When a (010) slab of PdTi (about 11 Å thick, orientation given in the ordered crystal's axes, with gold in place of the outermost palladium) is calculated with BEEF-vdW, the density of states within about 0.2 eV of the Fermi energy is 1.401 states/eV per atom.
When neutral tantalum on the hafnium site (site 2 of 2) in trigonal NbTa$_2$Hf$_3$C$_6$ [P$\bar{3}$m1] (36-atom supercell, elemental reference states) is calculated with OFR2 (remark: doubtful: it includes the strain energy of another functional's geometry), the formation energy E$_f$ is 0.99 eV.
When the (110) surface of IrPtSi [F-43m] (6.0 Å film) is calculated with r2SCAN+D3(BJ)-ATM, the work function Φ is 5.29 eV.
We ran TM on BaAuGe [P63/mmc] and found that its density of states within about 0.4 eV of the Fermi energy is 0.737 states/eV per atom.
When a scandium dopant on a hafnium site (site 2 of 2) in orthorhombic Bi$_2$Pd$_4$Hf$_3$Sb$_2$ [Fmm2] (1 in every 9 substituted) is calculated with GAM (remark: doubtful: it includes the strain energy of another functional's geometry), the ΔE$_{sub}$ is -0.82 eV.
When Li substituting for Cd in FrCdCl3 [Pm-3m] (1 in 8) is calculated with SCAN+rVV10, the maximum local spin moment is 0.040 μ_B.
When a (0 1 0)-oriented surface of orthorhombic Ir$_2$Si [Pnma] (4.0-Å-thick slab) is calculated with PET-MAD-S 1.6 (machine-learned potential), the surface energy γ is 2.30 J/m².
We ran HISS on tetragonal ordered Zr$_{0.875}$Ti$_{0.125}$N [P4/mmm] and found that its density of states within about 0.4 eV of the Fermi energy is 0.285 states/eV per atom.